[r²SCAN+rVV10] adsorbate-free Ru (0001) facet, F atom (bonded to Ta, and to Ru of the surface; one of 3 alike) of intact adsorbed TaF5, 0.99 nm⁻² coverage: internuclear distance of the fluorine-tantalum bond = 2.00 Å, F–Ru bond length to the surface = 2.15 Å, height z (z = 0 at the top heavy atom of the adsorbate-free surface) = 2.1 Å
[r²SCAN+rVV10] amorphous Al2O3 with 7.2 OH groups/nm², F atom (bonded to Ta; one of 4 alike) of intact adsorbed TaF5, 0.90 nm⁻² coverage (remark: one small patch, and a learned potential made the glass; the surface is metastable, as it has a lower form; a bond of the surface opens): internuclear distance of the fluorine-tantalum bond = 1.88 Å, height z (z = 0 at the top heavy atom of the adsorbate-free surface) = 2.0 Å